Within PBEsol ΔSCF on HSE06+D3(BJ) geometries, a Hf atom (bonded to 5 O at 1.99 to 2.18 Å and 1 Hf at 3.56 Å; 2.0 Å from the defect's centre; 5.1 Å into the amorphous HfO2 from the interface) at an O vacancy (charge +1; spin moment 1 μB; 3.2 Å into the amorphous HfO2 from the interface) in a stack of monolayer WS2 capped with amorphous HfO2 (remark: atoms' shifts narrowly missed their lab check; one small model of the interface; the mean of any spin-split line; the frozen core made Hf's shifts 21% too large in test molecules) is found to have a core-level shift (CLS) of Hf 4f from its mean binding energy inside the pristine (defect-free) amorphous HfO2 of 0.12 eV.
Within r2SCAN ΔSCF, Hf on Si's site next to interstitial K in α-quartz SiO2 [P3221] (charge +1, atom: Hf with 4 O at 1.91 to 1.97 Å, part of the defect) (remark: such values missed their lab check, which had only other elements; the frozen core may make Hf's shifts 10 to 20% too large) is found to have a Hf 4f XPS chemical shift vs. Hf on the Si site (q = 0) of 0.85 eV, an initial-state term of ΔEB(Hf 4f) (reference: Hf on the Si site, defect charge 0) of 0.86 eV and a final-state component of the Hf 4f CLS (vs. Hf_Si with q = 0) of -0.01 eV.
Within HSE06 ΔSCF, a Hf atom (bonded to 7 O at 2.04 to 2.48 Å; 4.6 Å from the defect's centre; 1.2 Å into the monoclinic HfO2 from the interface) at interstitial H (charge +1; 0.6 Å into the amorphous SiO2 from the interface) in a stack of m-HfO2(001) on a-SiO2 (remark: atoms' shifts narrowly missed their lab check; one small model of the interface; the frozen core made Hf's shifts 21% too large in test molecules) is found to have a Hf 4f binding energy shift with respect to the average peak position within the monoclinic HfO2 without the defect of 0.86 eV.
A Hf atom (bonded to 7 O at 2.02 to 2.29 Å; 2.1 Å from the defect's centre; 2.3 Å into the amorphous HfO2 from the interface) at an O dangling bond (backed by one Hf) (charge +1; 0.3 Å into the amorphous HfO2 from the interface) in a stack of monolayer WSe2 capped with amorphous HfO2 was studied in PBEsol ΔSCF on HSE06+D3(BJ) geometries (remark: atoms' shifts narrowly missed their lab check; one small model of the interface; includes a wider rearrangement of the stack; atoms move off their sites; the frozen core made Hf's shifts 21% too large in test molecules), where its core-level shift (CLS) of Hf 4f from its mean binding energy inside the pristine (defect-free) amorphous HfO2 equals 0.53 eV, its ΔE_init(Hf 4f) relative to the mean binding energy inside defect-free a-HfO2 equals 0.79 eV and its core-hole screening part of the hafnium 4f XPS peak shift from the mean position inside the defect-free amorphous HfO2 layer equals -0.26 eV.
A Hf atom (bonded to 6 O at 2.11 to 2.23 Å and 1 F at 2.11 Å; bonded to the added F; 5.2 Å into the amorphous HfO2 from the interface) at an O vacancy with added F (charge +1; 5.5 Å into the amorphous HfO2 from the interface) in a stack of a-HfO2/a-In2O3 stack was studied in PBEsol ΔSCF on HSE06 geometries (remark: atoms' shifts narrowly missed their lab check; one small model of the interface; the frozen core made Hf's shifts 21% too large in test molecules), where its Hf 4f core-level shift relative to the same atom in the defect-free structure equals 0.53 eV, its Hf 4f binding-energy shift excluding final-state screening, vs. the same atom with no defect equals 0.53 eV and its contribution of final-state screening to the hafnium 4f XPS shift compared with the same atom without the defect equals 0.00 eV.